Calculated properties

Q: What does DFT-r2SCAN give for Li₂FeOSe in I4/mmm?
A: The net spin moment is 0.00 Bohr magnetons per atom.

Task: estimate the DFT-r2SCAN result for RhPSe in R3.
Answer: net spin moment 0.00 Bohr magnetons per atom

Q: What does r2SCAN+rVV10 give for CsInP₂ in C222₁?
A: The net spin moment is 0.00 Bohr magnetons per atom.

Task: estimate the DFT-r2SCAN result for Au₂MnAl in Fm3̄m.
Answer: net spin moment 1.03 Bohr magnetons per atom
Experimentally, it has a saturation moment per atom of 1.05 μB (L21, spontaneous magnetisation at 4.2 or 5 K).

Task: estimate the r2SCAN+rVV10 result for BaCuSeI in Cc.
Answer: net spin moment 0.00 Bohr magnetons per atom

Q: What does DFT-r2SCAN give for TiGe₂O₆ in Pmn2₁?
A: The net spin moment is 0.00 Bohr magnetons per atom.

Q: What does DFT-PBE give for BaCoF₄ in Cmc2₁?
A: The net spin moment is 0.00 Bohr magnetons per atom.

Q: What does DFT-HSE06 give for Li₂TiN₂ in Pmma?
A: The net spin moment is 0.00 Bohr magnetons per atom.

Task: estimate the r2SCAN+U result for CsPbMoF₆ in F4̄3m.
Answer: net spin moment 0.33 Bohr magnetons per atom

Task: estimate the DFT-r2SCAN result for Zr₃N₃SF in Cmcm.
Answer: net spin moment 0.00 Bohr magnetons per atom

Q: What does DFT-r2SCAN give for Mn₅As₃ in P6₃/mcm?
A: The net spin moment is 0.53 Bohr magnetons per atom.

Task: estimate the DFT-PBE result for Ba3NiC2(CN)2 in P21/m.
Answer: net spin moment 0.00 Bohr magnetons per atom

Task: estimate the r2SCANh result for RaTiO₃ in R3m.
Answer: net spin moment 0.00 Bohr magnetons per atom

Task: estimate the DFT-PBE result for LuMoCS in Pmmn.
Answer: net spin moment 0.00 Bohr magnetons per atom

Q: What does DFT-r2SCAN give for NiPt₂B in C2/m?
A: The net spin moment is 0.00 Bohr magnetons per atom.

Task: estimate the DFT-r2SCAN result for KReO₂(CN)₂ in P4/mmm.
Answer: net spin moment 0.00 Bohr magnetons per atom

Q: What does DFT-r2SCAN give for CsPd₃TlPb₄ in P3m1?
A: The net spin moment is 0.00 Bohr magnetons per atom.

Task: estimate the DFT-r2SCAN result for TaNbS in P4/nmm.
Answer: net spin moment 0.00 Bohr magnetons per atom

Q: What does DFT-r2SCAN give for UNb₃ in Fm3̄m?
A: The net spin moment is 0.00 Bohr magnetons per atom.

Task: estimate the DFT-r2SCAN result for LaPt₄Cd in Cmmm.
Answer: net spin moment 0.00 Bohr magnetons per atom

Q: What does DFT-r2SCAN give for ordered Cs₁.₅Rb₀.₅O in R3̄m?
A: The net spin moment is 0.00 Bohr magnetons per atom.

Task: estimate the DFT-PBE result for BiPt₂O₄ in I4₁/a.
Answer: net spin moment 0.00 Bohr magnetons per atom

Q: What does HSE06+D3 give for tungsten trifluoride in C2/m?
A: The net spin moment is 0.00 Bohr magnetons per atom.

Q: What does DFT-r2SCAN give for Zr₄Bi₃ in I4̄3d?
A: The net spin moment is 0.00 Bohr magnetons per atom.

Task: estimate the DFT-r2SCAN result for cadmium(II) fluoride in P4₂/mnm.
Answer: net spin moment 0.00 Bohr magnetons per atom

Q: What does DFT-PBE give for CaMgIn in P6̄2m?
A: The net spin moment is 0.00 Bohr magnetons per atom.

Task: estimate the DFT-PBE result for Y₂ScB₅ in Cmcm.
Answer: net spin moment 0.00 Bohr magnetons per atom

Task: estimate the r2SCAN+U result for NeCoF3 in Cmmm.
Answer: net spin moment 0.00 Bohr magnetons per atom

Task: estimate the r2SCAN+U result for CrV₃O₆ in P1 (remark: the magnetic order is undecided).
Answer: net spin moment 0.00 Bohr magnetons per atom

Task: estimate the r2SCAN+rVV10 result for BaMg2N2 in I4/mmm.
Answer: net spin moment 0.00 Bohr magnetons per atom

Task: estimate the DFT-r2SCAN result for LiCu₄FeO₈ in C2/m.
Answer: net spin moment 0.36 Bohr magnetons per atom

Task: estimate the DFT-PBE result for Cs₂AgI₃ in Cmc2₁.
Answer: net spin moment 0.00 Bohr magnetons per atom